Calculated properties

crystal & symmetry & case & functional & remark & maximum zone-center phonon frequency (no LO-TO splitting) [1/cm] \\
\hline
1T-SnSe2 & P-3m1 & +1.5% biaxial strain in the (0001) plane & SevenNet-0+D3(BJ) (machine-learned potential) & without LO-TO splitting & 190 \\
CuAu-ordered GaAlAs2 & P-4m2 & +2% biaxial strain in the (001) plane & LDA & without LO-TO splitting & 364 \\
AgGaPtSc & F-43m & - & MACE-MPA-0 (machine-learned potential) & without LO-TO splitting & 211 \\
Cu2NiTi & F-43m & - & SevenNet-0 (machine-learned potential) & without LO-TO splitting & 208 \\
Hg2Mn3O8 & C2/m & - & CHGNet 0.3.0 (machine-learned potential) & without LO-TO splitting & 527 \\
AsGeSe & - & 2D slab, uniaxially strained in-plane by +2%, normal to a shortest lattice vector, remaining dimensions unchanged & PBE & without LO-TO splitting & 310 \\
Se2SnZn & R-3m & - & PBE & without LO-TO splitting & 149 \\
HgSiNP & P3m1 & -1.5% uniaxial strain along [11-20] & PET-OMat-S (machine-learned potential) & without LO-TO splitting & 933 \\
C3NbSiV3 & Immm & - & PET-OMAD-S (machine-learned potential) & without LO-TO splitting & 680 \\
ordered Sc0.75Ga0.25N & C2/m & lattice fixed to that of Sc3InN4 & PBEsol & without LO-TO splitting & 592 \\
ordered Ta0.5Nb0.5C & P4/mmm & - & PET-OMat-S (machine-learned potential) & without LO-TO splitting & 573 \\
Mg2TiSiO6 & R3 & - & SevenNet-0 (machine-learned potential) & without LO-TO splitting & 715 \\